## BiSrRbCl6 [#163]
r²SCAN+rVV10 results
band centre from the valence band top (filled shells, Cl 3p): -1.35 eV

## Tl3AtCl2 [C2/c]
r²SCAN+rVV10 results
band centre from the valence band top (filled shells, Cl 3p): -2.77 eV